| compound | system | functional | remark | molecular adsorption energy (negative if bound) [eV] |
|---|---|---|---|---|
| non-crystalline SiO2 with 4.1 surface OH groups per square nanometer | (2,4-dimethylpentadienyl)(ethylcyclopentadienyl)ruthenium adsorbed on a full inhibitor layer of bis(dimethylamino)dimethylsilane (bound by SiMe2(NMe2)2 + H* → SiC4H12N* + C2H7N; 2.1 per nm²), less one molecule per cell,, cell footprint 1.45 nm² | ωB97M-V//r2SCAN+rVV10 | not checked against measurements; one patch of a glass that a learned potential made; the reference layer relaxed to a lower form; the slab has a lower form | -1.00 |